Simulation summary

When TaNbOs8 (Amm2) is calculated with r2SCAN, the volume is 14.8 Å³ per atom.